amorphous multicomponent oxide with In, Ga and Zn cations in a mole ratio of 1:1:4, O atom (neighbours Ga at 1.86 Å (which has 4 O), Zn at 1.94 Å (4 O), In at 2.21 Å (5 O); 2.61 Å from the defect) at an O vacancy (charge +2; the missing O was bonded to 2 In and 2 Zn; nearest metals Zn at 2.4 Å, In at 2.4 Å, In at 2.4 Å, Zn at 2.9 Å and Zn at 3.4 Å)
functional: LAK with a full core hole on r²SCAN geometries
remark: such values missed their lab check; a learned potential made the glass
shift of the onset of the O K-edge absorption (relative to the same atom without the defect): -0.38 eV
shift of the centroid of the O K-edge absorption (relative to the same atom without the defect): -0.22 eV

Cl diffusion along the Σ3 (111)[1-10] symmetric tilt grain boundary in bcc Mo
functional: GGA-PBEsol
remark: the same calculation in r2SCAN missed its lab check
activation energy including any defect formation (along [1-10]): 1.66 eV
activation energy including any defect formation (along [11-2]): 1.68 eV
activation energy in the easiest direction minus the bulk's: -1.50 eV
activation energy in the easiest direction minus the bulk's, plus the segregation energy: -3.22 eV

gas-phase reaction BCl2(hfac) → BCl2 + hfac, hfac: hexafluoroacetylacetonato
functional: r²SCAN-D4//PBE0-D3(BJ)
remark: not checked against measurements
bond dissociation enthalpy at 298 K: 513.0 kJ/mol

O/W(110) with 14.2 O atoms nm⁻² adsorbed on the originally clean surface, reaction H2O(g) → O(surface) + H2(g), 0.85 nm² surface cell
functional: RPBE//r²SCAN+rVV10
remark: r2SCAN+rVV10 missed its lab check
mean reaction energy (from zero up to this coverage): -1.18 eV

InGaZnO₄ (amorphous, bare surface), F atom (bonded to Si, and to Zn of the surface) of intact adsorbed SiF4, coverage 0.86 × 10¹⁴ cm⁻²
functional: r²SCAN ΔSCF on r²SCAN+rVV10 geometries
remark: its lab check passed, but had no case like this; one small patch, and a learned potential made the glass
core-level F 1s binding energy (from the vacuum level of the adsorbate-free surface, calibrated to one measured line): 691.60 eV

Gd in place of Hf paired with a vacancy of O at the 180° domain wall on (010) in polar orthorhombic (Pca21) Hf0.5Zr0.5O2, with the tetragonal pattern reversed and the polar layers in register, which is locally Pbca, cations ordered in planes that alternate along c, charge +1, defect at (0, 0, 0) and (0.25, -0.25, 0.25) of the non-polar parent's cell, 3-fold O site, one defect per 53 Å² of wall, wall moving with oxygen crossing the cation plane
functional: r²SCAN+rVV10
remark: not checked against measurements; uncorrected for its images' field, which can attract the wall
barrier for the wall to step through the defect (easier direction): 0.858 eV
barrier for the wall to step through the defect (harder direction): 1.002 eV
highest overall climb for the wall to pass the defect (easier direction): 0.955 eV
highest overall climb for the wall to pass the defect (harder direction): 1.002 eV

OSG (SiCOH) with a Si-CH₂-Si to Si-O-Si ratio of 1:3 (Si₃₂C₁₆O₄₈H₃₂ cell), reaction Si-O + HBr → Si-Br + H-O of one molecule with one Si-O bond, at the bond with the lowest TS energy found
functional: rev-vdW-DF2 on r²SCAN+rVV10 geometries
remark: barely checked against measurements; the glass is a bond-switching model; probably about 0.2 eV too low, to judge by coupled cluster on molecules; the attacked bond doesn't fully break
activation barrier (from the molecule's lowest state beside the bond): 1.00 eV

gas-phase ion-pair formation e⁻ + ZrCpH3 → ZrH3⁺ + Cp⁻ + e⁻
functional: CCSD(T)//ωB97X-D3(BJ)
remark: not checked against measurements
thermochemical threshold energy at 0 K: 10.43 eV

Pca2_1 ZrO₂ (111) slab in vacuum (5 cation layers), polar c axis, +3% in-plane biaxial strain, unpassivated
functional: r²SCAN+rVV10
remark: the same calculation in HSE06 missed its lab check; the k-mesh can miss a band edge
ionisation energy (from the bulk band edge, polarization's positive face): 6.80 eV
ionisation energy (from the bulk band edge, polarization's negative face): 7.18 eV

short-circuited Ir/BaTiO₃/Ir heterostructure (tetragonal P4mm film, all layers (001)-oriented), 17 cation planes thick, ending in TiO2, fcc Ir strained to fit the film, abrupt single-domain model, planes counted from the interface that the polarization points away from
functional: r²SCAN+rVV10
remark: not checked against measurements
density of states at the Fermi level in cation plane 13: 0.17 per eV per cation
density of states at the Fermi level in cation plane 14: 0.0028 per eV per cation
density of states at the Fermi level in cation plane 15: 0.28 per eV per cation
density of states at the Fermi level in cation plane 16: 0.0080 per eV per cation
density of states at the Fermi level in cation plane 17: 0.14 per eV per cation

amorphous In-Ga-Zn oxide (In:Ga:Zn = 2:2:1), 28 In atoms, defect-free, quenched sample 6
functional: HSE06 on r²SCAN geometries
remark: such values missed their lab check, which had only other elements; a learned potential made the glass
mean size of the quadrupole coupling C_Q of ¹¹⁵In (over all): 231 MHz
mean size of the quadrupole coupling C_Q of ¹¹⁵In (over the 18 bonded to 5 O): 224 MHz
mean size of the quadrupole coupling C_Q of ¹¹⁵In (over the 9 bonded to 6 O): 243 MHz

zinc-blende GaAs (space group F4̄3m), Alᵢ, in the lowest-energy configuration along its migration path
functional: r2SCAN meta-GGA
remark: this method missed its lab check
relaxation volume (charge +3, Fermi level at the valence band top): 26.2 Å³
relaxation volume (charge +3, Fermi level at the conduction band bottom): 79.4 Å³

the gas-phase dissociation InH2Et⁻ → InHEt + H⁻
functional: ωB97M-V//ωB97X-D3(BJ)
remark: not checked against measurements
dissociation energy at 0 K: 2.70 eV

H interstitial in amorphous In-Ga-O (In:Ga = 1:2), structure 7, 180 atoms per cell
functional: HSE06 hybrid DFT
remark: a learned potential made the glass; the activation energy is too high, to judge by measurements
long-range migration barrier from the deepest site (charge +1): 1.32 eV

gaseous EtCpH⁺, doublet, cation of: 1-ethylcyclopentadiene
functional: ωB97X-D3(BJ)
shortest C-H bond length: 1.092 Å
longest C-H bond length: 1.109 Å
shortest C-C bond length: 1.395 Å
longest C-C bond length: 1.525 Å

clean Ru(0001) surface, reaction [C5H9O2]* + Ru(tmm)(CO)3 → [C5H9O2]Ru(tmm)(CO)2* + CO (Ru(tmm)(CO)3 = tricarbonyl(trimethylenemethane)ruthenium) at a full inhibitor layer of pivalic acid (bound by tBuCOOH → C5H9O2* + ½ H2; 3.8 per nm²), 1.57 nm² supercell
functional: rev-vdW-DF2//r²SCAN+rVV10
remark: not checked against measurements; from a constrained structure, not a true saddle
transition-state energy (relative to the separated reactants): 3.11 eV
activation barrier (from the adsorbed state): 3.61 eV

TiN(001)/a-HfO₂/a-SiO₂/TiN(001) with 1.7 nm⁻² of excess O, mean line of the regular O atoms 3 to 5.5 Å from the metal in the amorphous SiO2 in a stack
functional: LAK ΔSCF on r²SCAN geometries
remark: one small model of the interface; the oxide's binding energies are probably too high
core-level O 1s binding energy (from the Fermi level, calibrated to one measured line): 532.76 eV

HfZrO4 (space group Cmmm), Sb on Hf's site, with the pure elements as reservoirs
functional: rev-vdW-DF2 with HSE06 band edges
remark: not checked against measurements
formation energy with Fermi level in mid gap: 6.67 eV
most stable charge with Fermi level in mid gap: 1 e

pair of neutral Tc and Au atoms in vacuum, lowest-energy electronic solution found, vs. two non-interacting atoms
functional: scalar-relativistic Hartree-Fock
remark: not checked against measurements
interaction energy (1.5 Å apart): 31.94 eV
interaction energy (1.6 Å apart): 21.72 eV
interaction energy (1.8 Å apart): 9.270 eV
interaction energy (2 Å apart): 3.242 eV
interaction energy (2.2 Å apart): 0.489 eV

α-cristobalite SiO2(101) with 4.9 single silanols per nm², C atom (in C9H23Al2O2; bonded to 3 H and C; one of 4 alike) of the adsorbed product of the step O-SiMe3* + [AlMe2(OiPr)]2 → O-Al2Me3(OiPr)2* + SiMe4 (earlier: SiMe3(NMe2) binds at O-H and loses NMe2 as HNMe2), coverage 0.61 per nm²
functional: HSE06 ΔSCF on r²SCAN+rVV10 geometries
remark: not checked against measurements; the product may have lower forms
core-level C 1s binding-energy shift (relative to C bonded to 3 H and C in gaseous [AlMe2(OiPr)]2): -0.30 eV

Si-doped t-HfO₂ (P42/nmc, 6.25% Si on cation sites), epitaxial constraint: polar phase (111), biaxial strain -3%, orientation of lowest energy for this phase, 1 SQS, Hf₃₀Si₂O₆₄
functional: DFT-LDA
remark: the same calculation in r2SCAN+rVV10 missed its lab check; the monoclinic phase is strongly distorted; the tetragonal cell is distorted, and is tetragonal only on average
energy relative to the monoclinic film: -46.5 meV per formula unit

zinc-blende InP, Nᵢ, μi = μi(pure element) for every species
functional: rev-vdW-DF2 with HSE06 band edges
remark: a lower state may be missing; not checked against measurements
formation energy with Fermi level in mid gap: 2.56 eV
most stable charge with Fermi level in mid gap: 0.00 e

bare Cr2O3(01-12), reaction Cr* + WF6(g) → [1 W in Cr's place, with 3 F adsorbed]* + CrF3(g) at a top Cr atom (originally bonded to 5 O), 1.32 nm² cell
functional: rev-vdW-DF2//r²SCAN+rVV10
remark: not checked against measurements
reaction energy of the conversion: 0.39 eV

hydroxylated α-Al2O3(0001), with 15.3 bridging OH per nm², band of the Mo-F stretch of F bonded to Mo (2 modes per cell) at the reacting site before the step O-MoF5* + H2O → O-MoF4(OH)* + HF (earlier: MoF6 binds at O-H and loses F as HF), 1.4 nm² cell
functional: r²SCAN+rVV10
remark: such values missed their lab check in r2SCAN+rVV10
harmonic wavenumber of the band's lowest mode: 676 cm-1
harmonic wavenumber of the band's highest mode: 706 cm-1
harmonic wavenumber (as seen by a field normal to the surface): 682 cm-1
harmonic wavenumber (as seen by a field parallel to the surface): 693 cm-1

ZrN (space group Fm3̄m), vacancy-assisted Ru migration, replacing zirconium, with a zirconium-site vacancy as its partner
functional: optB86b-vdW on r²SCAN geometries
remark: not checked against measurements; a lower path may be missing; activation energies built on it missed their lab check
migration barrier (in all three dimensions): 2.87 eV
top of the highest hop in which the guest moves (above the lowest guest-vacancy pair): 2.87 eV

the reaction Ni(CH2CHCH2)Cp(g) + 15/4 Al(CH3)3(g) → NiAl(s) + 11/4 Al(CH3)2Cp(g) + 27/4 H2(g)
functional: RPBE//rev-vdW-DF2
remark: this method missed its lab check, putting depositions too far uphill
electronic reaction energy: 1.68 eV
reaction free energy with each gas at 1 bar (200 °C): -1.17 eV
reaction free energy with each gas at 1 bar (300 °C): -1.56 eV
reaction free energy with each gas at 1 bar (400 °C): -1.97 eV

gas-phase dissociative electron attachment e⁻ + ZnEt2(NMe3) → ZnEt(NMe3) + C2H5⁻
functional: PBE0-D3(BJ)//ωB97X-D3(BJ)
remark: not checked against measurements
thermochemical threshold energy at 0 K: 3.13 eV

RuSi (space group Pm3̄m), Clᵢ
functional: RPBE + defect scattering theory
remark: not checked against measurements; may not be converged with the cell's size
residual resistivity in the dilute limit: 23.5 μΩ cm per at.%

gaseous CoOCl2, name: dichlorooxocobalt
functional: ωB97X-D3(BJ)
harmonic wavenumber (mode 1 of 6 in ascending order): 117 cm-1
harmonic wavenumber (mode 2 of 6 in ascending order): 121 cm-1
harmonic wavenumber (mode 3 of 6 in ascending order): 147 cm-1
harmonic wavenumber (mode 4 of 6 in ascending order): 384 cm-1
harmonic wavenumber (mode 5 of 6 in ascending order): 507 cm-1
harmonic wavenumber (mode 6 of 6 in ascending order): 1002 cm-1

conversion of adsorbed Rh(CH₂CHCH₂)₂ and adsorbed oxygen into adsorbed Rh(CH₂CHCH₂)(CH₂CHCH) and adsorbed OH on Rh(211)
functional: RPBE//rev-vdW-DF2
activation barrier from the separately adsorbed reactants: 1.45 eV

rs-GaN with 16.7 cation% Ca and 16.7 cation% Hf, zero stress, one Ga₃₂Ca₈Hf₈N₄₈ special quasirandom structure (SQS)
functional: HSE06 on r²SCAN+rVV10 geometries
remark: not checked against measurements
highest filled level relative to the wurtzite phase's (aligned at the anions): -0.24 eV
lowest empty level relative to the wurtzite phase's (aligned at the anions): -0.04 eV

a random zinc-blende ZnSe0.25S0.75 alloy
functional: r2SCAN meta-GGA
mean Bader charge of Zn: 0.94 e
mean Bader charge of S: -0.97 e
mean Bader charge of Se: -0.84 e